DFT results

With HSE06 ΔSCF on r2SCAN geometries, we obtain for B on the Mg site neighboring a Mg monovacancy in B1 MgO (charge -1, atom: Mg with 6 O at 2.02 to 2.53 Å, 3.9 Å from the defect) (remark: such values missed their lab check, which had only other elements; the frozen core may make Mg's shifts 10 to 20% too large) a Mg 2p BE shift vs. pristine crystal of 0.20 eV.
Calculations on Mg on the B site neighboring a N monovacancy in zinc-blende BN (charge -2, atom: Mg with 3 N at 1.90 Å and 3 B at 2.03 to 2.32 Å, part of the defect) with PBEsol ΔSCF on r2SCAN geometries (remark: such values missed their lab check, which had only other elements; the ground state's spin is unsure; the frozen core may make Mg's shifts 10 to 20% too large) yield a Mg 2p core-level shift with respect to Mg_B in the -1 charge state of 0.17 eV.
Calculations on Mg on the Si site neighboring interstitial Cu in alpha-quartz O₂Si (charge -1, atom: Mg with 4 O at 1.85 to 1.95 Å, part of the defect) with PBEsol ΔSCF on r2SCAN geometries (remark: such values missed their lab check, which had only other elements; the frozen core may make Mg's shifts 10 to 20% too large) yield a Mg 2p core-level shift with respect to Mg_Si in the -2 charge state of 1.44 eV.
Calculations on F on the O site neighboring Mg on the Al site in rhombohedral perovskite AlLaO₃ (charge 0, atom: Mg with 5 O at 1.95 to 1.99 Å and 1 F at 2.02 Å, part of the defect) with PBEsol ΔSCF on r2SCAN geometries (remark: such values missed their lab check, which had only other elements; the frozen core may make Mg's shifts 10 to 20% too large) yield a Mg 2p core-level shift with respect to Mg_Al in the -1 charge state of 0.45 eV.